Simulation summary

r²SCAN run on K3CaPu2O6 (C2/m) finished: convex hull distance ΔE_hull = 0.0 meV atom⁻¹, atomisation energy per atom = 5.09 eV per atom, ρ_calc = 6.15 g cm⁻³, DFT+SOC formation energy = -2.751 eV per atom
r²SCAN run on Ba2AuIn4Ge3 (P-4m2) finished: ρλ product along the least favorable axis = 148 ×10⁻¹⁶ Ω m²
r²SCAN run on CdGe2O5 (P-1) finished: electron DOS effective mass = 0.27 m_0, effective density of states in the conduction band at 300 K = 3.5e+18 per cm³, splitting between the lowest and second-lowest conduction bands = 3.36 eV, hole effective mass = 5.2 m_0, hole DOS effective mass = 7.1 m_0, valence-band effective DOS at 300 K = 4.8e+20 per cm³
r²SCAN run on AcAgHg (P-6m2) finished: Hg 5d orbital occupancy per atom = 9.9, occupied Hg 5d band center relative to the Fermi level = -7.79 eV